[r2SCAN+rVV10] antipolar orthorhombic (Pbca) ZrO2 with Mg on 3.12% of the cation sites and Mo on 3.12% of the cation sites, stress-free, one quasi-random Zr30MgMoO64 cell: mean atomic charge of Mg from Bader analysis = 1.78 e, mean atomic charge of Zr from Bader analysis = 2.69 e, mean atomic charge of Mo from Bader analysis = 2.85 e, mean atomic charge of O from Bader analysis = -1.33 e
[r2SCAN+rVV10] tetragonal (P42/nmc) ZrO2 with Mg on 6.25% of the cation sites and W on 6.25% of the cation sites, stress-free, one quasi-random Zr28Mg2W2O64 cell (remark: the tetragonal cell is distorted, and is tetragonal only on average): mean atomic charge of Mg from Bader analysis = 1.77 e, mean atomic charge of Zr from Bader analysis = 2.69 e, mean atomic charge of W from Bader analysis = 3.14 e, mean atomic charge of O from Bader analysis = -1.33 e